| Crystal | Space group | Functional | Result | expt. |
|---|---|---|---|---|
| HfGa2-type TiAl2 | - | r2SCAN meta-GGA | D_calc 3.59 g/cm^3; energy above the convex hull of competing phases -20 meV atom⁻¹; cohesive energy (E_coh) 4.43 eV atom⁻¹; DOS(E_F) 0.34 per eV per atom | density = 3.512 g/cm³ (X-ray density) |
| orthorhombic Bi2SiO5 | Cmc21, no. 36 | r2SCAN meta-GGA | D_calc 7.82 g/cm^3; energy above the convex hull of competing phases 11 meV atom⁻¹; cohesive energy (E_coh) 4.91 eV atom⁻¹ | - |
| Ni6Sn2GeSi | P-6m2, no. 187 | r2SCAN meta-GGA | D_calc 8.44 g/cm^3; cohesive energy (E_coh) 4.60 eV atom⁻¹; DOS(E_F) 0.467 per eV per atom | - |
| C54 TiSi2 | Fddd | r2SCAN meta-GGA | D_calc 4.12 g/cm^3; energy above the convex hull of competing phases 23 meV atom⁻¹; cohesive energy (E_coh) 5.20 eV atom⁻¹; DOS(E_F) 0.35 per eV per atom | density = 4.15 g/cm³ (orthorhombic, theoretical density) |
| LaAgTe2 | P-421m, no. 113 | r2SCAN+rVV10 | D_calc 6.28 g/cm^3; energy above the convex hull of competing phases 82 meV atom⁻¹; cohesive energy (E_coh) 4.23 eV atom⁻¹ | - |
| YBiF6 | Pmn21, no. 31 | r2SCAN meta-GGA | D_calc 6.47 g/cm^3; energy above the convex hull of competing phases 4 meV atom⁻¹; cohesive energy (E_coh) 5.00 eV atom⁻¹ | - |
| ScAu2Ga | Fm-3m, no. 225 | r2SCAN+rVV10 | D_calc 12.10 g/cm^3; energy above the convex hull of competing phases 56 meV atom⁻¹; cohesive energy (E_coh) 4.35 eV atom⁻¹; DOS(E_F) 0.40 per eV per atom | - |
| YAgTe2 | P-421m, no. 113 | r2SCAN+rVV10 | D_calc 6.39 g/cm^3; energy above the convex hull of competing phases 2 meV atom⁻¹; cohesive energy (E_coh) 4.20 eV atom⁻¹ | density = 6.45 g/cm³ (tetragonal, AgGdTe2 type, X-ray) |
| Ti4N5 | I4/m, no. 87 | r2SCAN meta-GGA | D_calc 4.74 g/cm^3; cohesive energy (E_coh) 6.47 eV atom⁻¹; DOS(E_F) 0.22 per eV per atom | - |
| Sc2O2S | P63/mmc, no. 194 | r2SCAN+rVV10 | D_calc 3.81 g/cm^3; energy above the convex hull of competing phases -46 meV atom⁻¹; cohesive energy (E_coh) 6.83 eV atom⁻¹ | - |
| Dy2Pd2Cd | P4/mbm, no. 127 | r2SCAN meta-GGA | D_calc 9.96 g/cm^3; energy above the convex hull of competing phases -16 meV atom⁻¹; DOS(E_F) 0.67 per eV per atom | - |
| ordered Cs0.5Li0.5H | Fd-3m, no. 227 | r2SCAN meta-GGA | D_calc 3.16 g/cm^3; energy above the convex hull of competing phases 41 meV atom⁻¹; cohesive energy (E_coh) 2.06 eV atom⁻¹ | - |
| ThNF | P4/nmm | r2SCAN+D4 | D_calc 9.07 g/cm^3 | - |
| KLaTe2 | R-3m | r2SCAN+rVV10 | D_calc 4.69 g/cm^3; energy above the convex hull of competing phases -90 meV atom⁻¹; cohesive energy (E_coh) 4.28 eV atom⁻¹ | - |
| Cu7Sn2S8 | Amm2 | r2SCAN meta-GGA | D_calc 4.91 g/cm^3; energy above the convex hull of competing phases 42 meV atom⁻¹; cohesive energy (E_coh) 3.75 eV atom⁻¹; DOS(E_F) 0.35 per eV per atom | - |
| GdMg3 | Fm-3m, no. 225 | r2SCAN meta-GGA | D_calc 3.87 g/cm^3; cohesive energy (E_coh) 2.39 eV atom⁻¹; DOS(E_F) 0.36 per eV per atom | - |